the reaction Ti(NH)Br2* → TiNBr2* + H* on N/Ti-terminated TiN(100) was studied in harmonic transition-state theory on optB88-vdW//rev-vdW-DF2 (remark: the same calculation in rev-vdW-DF2 missed its lab check on barriers), where its log10 of the forward rate coefficient in s⁻¹ at 200 °C equals -0.3, its log10 of the forward rate coefficient in s⁻¹ at 300 °C equals 1.9, its log10 of the forward rate coefficient in s⁻¹ at 400 °C equals 3.5 and its log10 of the reverse rate constant in s⁻¹ at 300 °C, per site at unit coverages equals 7.1. N on O's site in Si2N2O (space group Cmc21) (charge +1, spin 1, about Cs symmetry, nucleus: Si with 1 O at 1.62 Å and 3 N at 1.71 to 1.74 Å, 4.17 Å from the atom with the most spin, mean of 2 alike) was studied in hybrid DFT (HSE06) (remark: HSE06, which gave the structure, may spread the hole too far), where its Voronoi spin population of the atom equals 0.003 electrons, its p-projected spin magnetization within the atom's PAW sphere equals 0.001 electrons and its d-projected spin magnetization within the atom's PAW sphere equals 0.001 electrons.